V₂O₅ (P2₁/m), non-spin-polarized
functional: r2SCAN+U+rVV10
volumetric mass density: 3.35 g cm⁻³
measured: V2O5 (orthorhombic, Pmmn): density 3.35 g/cm³

Li₅AuTa₂Te₈ (P4̄2m)
functional: r2SCAN
magnetic moment per atom: 0.00 μB/atom

TiP₂O₇ (Pc), gap: HSE06, wavelength: 589, thickness: 500
functional: r2SCAN+rVV10 with independent particles and HSE06's gap, where absorption reaches 1 per μm
photon energy at which the absorption coefficient reaches 1 μm⁻¹: 5.60 eV

ordered In₀.₈Ga₀.₂N (Cmc2₁)
functional: r2SCAN
volumetric mass density: 6.80 g cm⁻³
E_hull (compound itself excluded from the hull): 16 meV per atom
atomization energy per atom: 3.83 eV/atom

CdAlSiAs₃ (C222₁), (310) face
functional: r2SCAN
E_surf: 0.69 J/m2

Li2SrO (P4/nmm), (112) surface
functional: r2SCAN
WF: 2.28 eV

KTlSc₃Te₆ (C2), (001) face
functional: PBEsol
E_surf: 0.20 J/m2

SnBrF (P2₁2₁2₁)
functional: r2SCAN
remark: without LO-TO splitting
maximum zone-center phonon frequency (no LO-TO splitting): 347 1/cm

AlBO₃ (C2/c)
functional: r2SCAN+U
E_form: -3.00 eV/atom

PbSn₂S₅ (Pnma)
functional: HSE06
calculated band gap: 1.13 eV

BeTe (P6₃mc), temperature: 300
functional: Boltzmann equation in r2SCAN+rVV10
direction-averaged lattice contribution to the thermal conductivity at 300 K from Boltzmann transport theory at the r2SCAN level: 57.70 W m-1 K-1
minimum over directions of the lattice thermal conductivity (LTC) at 300 K using r²SCAN with a dispersion correction: 47.2 W m-1 K-1
r2SCAN Boltzmann-transport lattice thermal conductivity anisotropy (highest/lowest direction) at 300 K: 1.33
mean relative phonon linewidth at 300 K (BTE, r2SCAN): 0.21 %
coherence fraction κC/(κP + κC) at 300 K from r2SCAN BTE calculations: 0.12 %

ZrSnSi₂Se₆ (P3̄1c)
functional: r2SCAN+rVV10
E_form: -0.76 eV/atom

Ba₂Nb₅O₉ (P4/mmm)
functional: r2SCAN
calculated band gap: 0.00 eV

FePtSb₅As (C2/m), (010) face, non-spin-polarized
functional: r2SCAN
WF: 4.65 eV

ordered W₀.₂₅Mo₀.₇₅S₂ (P6₃/mmc)
functional: HSE06+D3
magnetic moment per atom: 0.00 μB/atom

AuSbTe (P3m1)
functional: r2SCAN+rVV10
magnetic moment per atom: 0.00 μB/atom